When a boron dopant on a gallium site neighboring a zinc dopant on a gallium site in wurtzite GaN (charge -1, C1 symmetry, local vibrational mode: the 6th highest of 8, in a phonon gap) is calculated with DFT-r2SCAN, the fractional contribution of the defect's boron atom to the kinetic energy of the mode is 0.21, the fraction of the mode's kinetic energy on one N atom 1.68 Å from the defect B atom is 0.17, the fraction of the mode's kinetic energy on one N atom 1.60 Å from the defect B atom is 0.15, the fraction of the mode's kinetic energy on one N atom 1.67 Å from the defect B atom is 0.14, the fraction of the mode's kinetic energy on one N atom 1.70 Å from the defect B atom is 0.11 and the angle of the mode eigenvector to the crystallographic c axis at the defect's boron atom is 77 °. When silicon on the carbon site neighboring the oxygen interstitial in 4H-SiC (4H polytype, charge +2, C1 symmetry, local vibrational mode: the 3rd highest of 5, in a phonon gap) is calculated with DFT-r2SCAN, the kinetic energy distribution (KED) fraction for one carbon atom 2.32 Å from the defect's silicon is 0.20, the kinetic energy distribution (KED) fraction for one carbon atom 2.04 Å from the defect's silicon is 0.18, the fractional contribution of the defect's silicon atom to the kinetic energy of the mode is 0.15, the fractional contribution to the mode kinetic energy from one Si neighbor 2.10 Å from the defect's Si is 0.08, the fraction of the mode's kinetic energy on a nearby C atom (larger contribution of 2 such atoms) is 0.06 and the fractional contribution of the defect's oxygen atom to the kinetic energy of the mode is 0.03. When the nitrogen interstitial in diamond cubic Si (Fd-3m, cubic) (charge 0, Cs symmetry, local vibrational mode: the 2nd highest of 4) is calculated with DFT-r2SCAN, the fractional contribution of the defect's nitrogen atom to the kinetic energy of the mode is 0.73, the kinetic energy distribution (KED) fraction for one silicon atom 1.73 Å from the defect's nitrogen is 0.14, the kinetic energy distribution (KED) fraction for one silicon atom 1.78 Å from the defect's nitrogen is 0.08, the kinetic energy distribution (KED) fraction for one silicon atom 1.76 Å from the defect's nitrogen is 0.04 and the displacement angle θ relative to ⟨111⟩ (defect N) is 14 °. We ran DFT-r2SCAN on a carbon dopant on a nitrogen site neighboring a carbon dopant on a silicon site in beta-Si3N4 (P63/m, hexagonal) (charge 0, Cs symmetry, local vibrational mode: the 2nd highest of 3, mainly a stretch of N-C, in a phonon gap) (remark: may lie within the host's longitudinal optical band) and found that its fractional contribution to the mode's kinetic energy from the larger contributor of 2 nitrogen atoms 1.55 Å from the defect's carbon is 0.35, its fraction of the mode's kinetic energy on an N atom 1.55 Å from the defect's C (smaller fraction of 2 such atoms) is 0.16, its fractional contribution to the mode kinetic energy from the defect's carbon closest to nitrogen is 0.15 and its KE(C)/KE(mode) for the defect C nearest C is 0.02. When a nitrogen dopant on an oxygen site in alpha-quartz SiO2 (P3221, trigonal) (charge +1, C1 symmetry, local vibrational mode: the only one, an asymmetric Si-N-Si stretch, in a phonon gap) is calculated with DFT-r2SCAN (remark: may lie within the host's longitudinal optical band), the fractional contribution of the defect's nitrogen atom to the kinetic energy of the mode is 0.77, the mode KE fraction on one Si at 1.79 Å from defect N (higher of 2 values) is 0.11, the lesser of the fractional contributions to the mode kinetic energy from the 2 Si neighbours 1.79 Å away from the N of the defect is 0.09 and the angle of the mode eigenvector to the crystallographic c axis at the defect's nitrogen atom is 54 °. When a phosphorus dopant on a hafnium site in m-HfO2 (charge +1, C1 symmetry, local vibrational mode: the highest of 4) is calculated with DFT-r2SCAN, the fractional contribution of the defect's phosphorus atom to the kinetic energy of the mode is 0.38, the fractional contribution to the mode's kinetic energy from the larger contributor of 2 oxygen atoms 1.56 Å from the defect's phosphorus is 0.32, the fraction of the mode's kinetic energy on one O atom 1.53 Å from the defect P atom is 0.18, the fraction of the mode's kinetic energy on one O atom 1.59 Å from the defect P atom is 0.07 and the fraction of the mode's kinetic energy on an O atom 1.56 Å from the defect's P (smaller fraction of 2 such atoms) is 0.02.